* CaTiO2S in P4/mmm: DFT (PBE) density 3.361 g/cm³, mean distance to the nearest neighbour 2.213 Å, lattice constant a 3.890 Å, lattice constant c 4.964 Å, mean distance from the S site to its 6 nearest neighbours 2.661 Å
* CdTi$_2$ in I4/mmm: DFT (PBE) density 6.230 g/cm³, mean distance to the nearest neighbour 2.832 Å, lattice constant a 2.864 Å, lattice constant c 13.53 Å, mean distance from the Ti site to its 12 nearest neighbours 2.941 Å; vs experiment: a = 2.865 Å (C11b)
* NbTiSi$_4$ in P2$_1$/m: r2SCAN meta-GGA density 4.808 g/cm³, mean distance to the nearest neighbour 2.500 Å, lattice constant a 7.080 Å, lattice constant b 3.580 Å, lattice constant c 7.120 Å, β of the conventional cell 104.4 °
* tungsten mononitride in P6$_3$/mmc: DFT (PBE) density 16.14 g/cm³, mean distance to the nearest neighbour 2.192 Å, lattice constant a 2.847 Å, lattice constant c 5.799 Å, mean distance from the W site to its 6 nearest neighbours 2.192 Å; vs experiment: WN (hexagonal, P-6m2): density 15940 kg/m³
* GeSc$_2$SeTe$_3$ in Imm2: DFT (PBEsol) density 5.560 g/cm³, mean distance to the nearest neighbour 2.756 Å, lattice constant a 5.718 Å, lattice constant b 5.805 Å, lattice constant c 11.24 Å, mean distance from the Sc site to its 6 nearest neighbours 2.862 Å
* NiCoGe$_2$ in Pmm2: DFT (PBE) density 8.332 g/cm³, mean distance to the nearest neighbour 2.402 Å, lattice constant a 3.130 Å, lattice constant b 3.427 Å, lattice constant c 4.885 Å, mean distance from the Ge site to its 6 nearest neighbours 2.458 Å
* NiMn$_2$Fe in P4/mmm: DFT (PBE) (remark: not the ground state; doubtful) density 8.473 g/cm³, mean distance to the nearest neighbour 2.481 Å, lattice constant a 2.481 Å, lattice constant c 7.146 Å, mean distance from the Mn site to its 12 nearest neighbours 2.496 Å
* CrHfN$_2$ in P$\bar{6}$m2: DFT (PBE) density 10.60 g/cm³, mean distance to the nearest neighbour 2.128 Å, lattice constant a 2.900 Å, lattice constant c 5.563 Å, mean distance from the Cr site to its 6 nearest neighbours 2.076 Å
* Ta$_5$HfN$_6$ in P$\bar{6}$m2: DFT (PBE) density 14.83 g/cm³, mean distance to the nearest neighbour 2.215 Å, lattice constant a 2.993 Å, lattice constant c 16.85 Å, mean distance from the Ta site to its 6 nearest neighbours 2.219 Å
* Al$_3$Cu in P4/mmm: r2SCAN meta-GGA density 4.105 g/cm³, mean distance to the nearest neighbour 2.633 Å, lattice constant a 2.767 Å, lattice constant c 7.633 Å, shortest distance from Cu to another atom 2.588 Å
* In$_2$PbS$_2$Te$_2$ in R3m: rev-vdW-DF2 density 6.435 g/cm³, mean distance to the nearest neighbour 2.828 Å, lattice constant a 3.883 Å, lattice constant c 44.84 Å, mean distance from the In site to its first shell of neighbours 2.908 Å
* perovskite cesium cadmium fluoride, -0.8% biaxial strain parallel to (001): DFT (PBEsol) density 5.725 g/cm³, mean distance to the nearest neighbour 2.400 Å, shortest distance from Cd to its first shell of neighbours 2.211 Å, longest distance from Cd to its first shell of neighbours 2.242 Å, strain normal to the (001) plane 0.598 %; vs experiment: unstrained CsCdF3 (perovskite (cubic), Pm-3m): density 5.639 g/cm³ (298 K, X-ray)
* Cu2Te in Fm-3m: DFT (PBE) density 7.178 g/cm³, mean distance to the nearest neighbour 2.675 Å, lattice constant a 6.177 Å, mean distance from the Te site to its 8 nearest neighbours 2.675 Å; vs experiment: a = 6.11 Å (anti-CaF2 type); Cu2Te (hexagonal, P6/mmm): density 7.27 g/cm³
* CdPd$_2$ in P6$_3$/mmc: DFT (PBEsol) density 10.75 g/cm³, mean distance to the nearest neighbour 2.739 Å, lattice constant a 5.191 Å, lattice constant c 17.23 Å, mean distance from the Pd site to its first shell of neighbours 2.736 Å
* CuScW2O8 in C2/c: DFT (PBEsol) density 7.441 g/cm³, mean distance to the nearest neighbour 1.893 Å, lattice constant a 9.477 Å, lattice constant b 11.51 Å, lattice constant c 4.947 Å, β of the conventional cell 91.05 °
* Mn4GaAlC2 in P-6m2: DFT (PBEsol) density 6.592 g/cm³, mean distance to the nearest neighbour 2.109 Å, lattice constant a 2.849 Å, lattice constant c 12.20 Å, mean distance from the Mn site to its 3 nearest neighbours 1.946 Å